First-principles data

formula; symmetry; theory; largest principal effective mass of holes [m0]; splitting between the top two valence bands at the VBM [eV]; minimum energy separation to the next conduction band for states near the CBM [eV]; minimum splitting between the top two valence bands near the VBM [eV]; heavier-carrier mean m* [m0]; ⟨m*⟩(heavier carrier)/⟨m*⟩(lighter carrier)
monoclinic Tl2SeO3; C2; r2SCAN+rVV10; 6.26; 0.58; 0.06; 0.14; 2.46; 1.28